Calculated properties

- SiH adsorbed on Si-terminated hexagonal MoSi2(10-11): r²SCAN+rVV10//rev-vdW-DF2 (remark: the same calculation in rev-vdW-DF2 missed its lab check) formation energy (against SiH4(g) and H2(g)) -0.91 eV
- an isolated pair of neutral Cd and Re atoms, lowest electronic state found: scalar-relativistic r²SCAN highest occupied orbital energy (0.4 Å apart) -5.02 eV, highest occupied orbital energy (0.45 Å apart) -4.94 eV, highest occupied orbital energy (0.5 Å apart) -4.83 eV, highest occupied orbital energy (0.6 Å apart) -5.17 eV, highest occupied orbital energy (0.7 Å apart) -4.87 eV, highest occupied orbital energy (0.8 Å apart) -4.75 eV
- SiFI* on Si-terminated Mo3Si(110): r²SCAN+rVV10//rev-vdW-DF2 (remark: the same calculation in rev-vdW-DF2 missed its lab check) formation energy (against HF(g), SiH4(g), HI(g) and H2(g)) -3.09 eV
- O vacancy near the amorphous SiO2/amorphous InGaZnO4 interface (model 2), 2.3 Å into the amorphous InGaZnO4 from interface 1, total charge 0, reaction: the O vacancy + H2 → 2 H on its cations: HSE06 (remark: one path at one site in one model; not checked against measurements) energy of the initial state relative to the neutral site alone and H2 in the gas 0.44 eV, energy of the transition state relative to the neutral site alone and H2 in the gas 1.39 eV, energy of the final state relative to the neutral site alone and H2 in the gas -0.31 eV